First-principles data

We ran DFT-r2SCAN on W2TaS2Se2Te2 in P3m1 (remark: doubtful: it includes the strain energy of another functional's geometry) and found that its ΔHf is -0.55 eV atom⁻¹.